First-principles data

Compound, Space group, System, Functional, Remark, Result
diamond cubic Si, Fd-3m, "interstitial Os, charge -1, spin 1/2, about D2d symmetry, nucleus: Si with 4 Si at 2.35 to 2.36 Å, 4.48 Å from the atom with the most spin, mean of 4 alike", r2SCAN on HSE06 geometries, -, spin density integrated over the atom's Voronoi cell 0.002 electrons
quartz (silica), P3_221, "O-Ge pair (O_i–Ge_Si), charge +1, spin 1/2, about C1 symmetry, nucleus: O with 1 O at 1.31 Å and 1 Ge at 1.93 Å, part of the defect and with the most spin", r2SCAN on HSE06 geometries, -, spin density integrated over the atom's Voronoi cell 0.486 electrons
baddeleyite-type hafnium oxide, -, "H-F pair (H_i–F_O), charge +1, spin 1/2, on the O site with 3 Hf at a mean 2.08 Å, about C1 symmetry, nucleus: O with 4 Hf at 2.12 to 2.29 Å, 2.13 Å from the atom with the most spin", r2SCAN on HSE06 geometries, this charge is never the stable one, spin density integrated over the atom's Voronoi cell 0.083 electrons
4H-silicon carbide, -, "Fe interstitial (Fe_i), 4H polytype, charge 0, spin 1, about C3v symmetry, nucleus: Fe with 4 C at 1.83 to 2.05 Å and 6 Si at 2.21 to 2.33 Å, part of the defect and with the most spin", r2SCAN on HSE06 geometries, -, spin density integrated over the atom's Voronoi cell 1.504 electrons
hexagonal La2O3, P-3m1, "vacancy of La, charge -2, spin 1/2, about Cs symmetry, nucleus: La with 7 O at 2.30 to 2.96 Å, 2.86 Å from the atom with the most spin, mean of 2 alike", DD-PBE0 on HSE06 geometries, this charge is never the stable one; the state is in doubt, spin density integrated over the atom's Voronoi cell -0.008 electrons
beta-silicon nitride, -, "O-C pair (O_i–C_N), charge +2, spin 1/2, on the N site with 3 Si at a mean 1.73 Å, about C1 symmetry, nucleus: Si with 4 N at 1.71 to 1.94 Å, 2.79 Å from the atom with the most spin", HSE06, -, spin density integrated over the atom's Voronoi cell 0.025 electrons; spin-up minus spin-down s occupation in the atom's PAW sphere 0.006 electrons; net p-electron spin within the atom's projector augmented-wave sphere 0.012 electrons; integrated d spin density inside the atomic PAW sphere 0.002 electrons
zinc-blende SiGe, -, "Si self-interstitial (Si_i), an ordered alloy, charge -1, spin 1/2, about C1 symmetry, nucleus: Si with 4 Ge at 2.38 to 2.40 Å, 5.17 Å from the atom with the most spin, the lower in isotropic coupling's size of 2 such", HSE06, the state is in doubt; probably depends on the cell's size, spin density integrated over the atom's Voronoi cell 0.011 electrons; spin-up minus spin-down s occupation in the atom's PAW sphere 0.004 electrons; net p-electron spin within the atom's projector augmented-wave sphere 0.002 electrons
HfZrO4, Pc, "vacancy of O next to a vacancy of O, polar orthorhombic phase, Hf and Zr in alternate (001) planes, charge +1, spin 1/2, on the O site with 1 Hf and 2 Zr at a mean 2.11 Å and the O site with 2 Hf and 2 Zr at a mean 2.19 Å, about C1 symmetry, nucleus: Hf with 7 O at 2.04 to 2.26 Å, 6.5 Å from the atom with the most spin", PBEsol on HSE06 geometries, -, spin density integrated over the atom's Voronoi cell 0.005 electrons